compound	space group	system	functional	remark	result
CuNb2O6	P-1	(100) surface, 14.6 Å film	PBEsol+U	not the ground state	total magnetic moment per atom 0.11 μ_B/atom
(110)-oriented Fe1 Ga4 Rh5 surface	P4/mmm	film thickness 6.3 Å	r2SCAN+rVV10	-	D(E) averaged from about 0.2 eV below to about 0.2 eV above EF 0.492 states/eV per atom; spin polarisation in the vicinity of the Fermi level -20.74 %; max. atomic spin moment ms 3.519 μB